Computed values

| Formula | Space group | Functional | Remark | E_form [eV atom⁻¹] |
|---|---|---|---|---|
| Ag2CdSnS2Se2 | P1 | DFT (r2SCAN) | - | -0.35 |
| MgCo₂ | Fd3̄m | LAK | doubtful: it includes the strain energy of another functional's geometry | 0.01 |
| Li₂UO₃ | C2/m | rMS-RPBEl | doubtful: it includes the strain energy of another functional's geometry | -2.27 |
| V6Cr5In | Immm | DFT (r2SCAN) | - | 0.11 |
| Ti₂MnCoSb₂ | R3m | SevenNet-0 (machine-learned potential) | - | -0.46 |
| Ag₂Cu₂TiS₄ | I4̄2m | DFT-PBEsol | - | -0.59 |
| Al5N2PAs2 | R3m | DFT-PBEsol | - | -0.51 |
| CdPb3Se2Te2 | R3m | DFT-PBEsol | - | -0.42 |
| W₄AuGeC₂ | P6̄m2 | rMS-RPBEl | - | 0.20 |
| PdPt₃Sn₈ | Pm3̄m | TM | - | -0.48 |
| CsRbNiF₅ | Imm2 | DFT (r2SCAN) | - | -2.52 |
| SbS2H | R3m | r²SCAN+D3(BJ) | - | 0.40 |
| Na₄SrCS | P6̄m2 | MACE-MPA-0 (machine-learned potential) | doubtful: it relaxed to a cell whose proportions differ from the given one's by over 8% | 0.11 |
| Cu6AlSn | P-6m2 | DFT-PBEsol | - | -0.08 |
| La2HfRh4Sn3 | P-4m2 | DFT (r2SCAN) | - | -0.84 |
| MgPt₄Zn₃ | I4/mmm | PET-OMAD-S (machine-learned potential) | - | -0.64 |
| AlGaS3 | R3m | PET-OMAD-S+D3(BJ) (machine-learned potential) | - | -0.94 |
| ZnPb4Te2Se3 | Cm | hybrid DFT (HSE06) | - | -0.50 |
| ZrTiSnSe₆ | P3m1 | r²SCAN+rVV10 | - | -1.09 |
| Ti2SnS3Se3 | P3m1 | r²SCAN+rVV10 | - | -1.10 |
| Pb₂Sn₂ZnS₅ | R3m | DFT-PBEsol | - | -0.47 |
| C8H8OSe2 | P-1 | r²SCAN+D3(BJ) | - | -0.12 |
| TaW₂Rh | Fm3̄m | DFT-PBEsol | - | 0.17 |
| Sn₂HfSSe₅ | P3m1 | rVV10 | - | -0.68 |